{"compound": "BeZnTe2", "system": "(010) film, about 8 Å thick ({11-20} on the underlying hexagonal axes), with Se for the outermost Te", "method": "mBEEF", "IP [eV]": 6.01}
{"compound": "Pb3SnSe4", "space_group": "Cm", "method": "rev-vdW-DF2", "atomic volume [Å^3/atom]": 28.9}
{"compound": "ordered Sr3Hg2Sn0.5Ge1.5", "space_group": "C2", "method": "GGA-PBEsol", "formation energy per atom [eV atom⁻¹]": -0.54}
{"compound": "NiMoP", "space_group": "Pnma", "method": "PET-OMat-S (machine-learned potential)", "Hill shear modulus [GPa]": 96.90, "VRH Young's modulus [GPa]": 255.0, "ν_VRH": 0.316, "polycrystalline longitudinal elastic wave velocity v_l [km/s]": 6.573, "polycrystalline transverse sound velocity [km/s]": 3.410, "Θ_D (elastic) [K]": 491.9}
{"compound": "Cd3PtAu2", "space_group": "P4/mmm", "method": "r²SCAN", "theoretical VBM–CBM gap [eV]": 0.00}
{"compound": "NiAs-type MgSe (11-20)", "system": "t_film = 11.5 Å", "method": "HSE06", "average nearest-neighbor distance [angstrom]": 2.633, "separation of the film's two opposite outermost atomic planes [angstrom]": 10.09, "min. internuclear distance [angstrom]": 2.583}
{"compound": "Pd3NiY4As4", "space_group": "Pm", "method": "PBEsol+DMFT", "theoretical VBM–CBM gap [eV]": 0.00}
{"compound": "BiBa4I5", "space_group": "Immm", "method": "MACE-MPA-0 (machine-learned potential)", "formation energy per atom [eV atom⁻¹]": -1.71}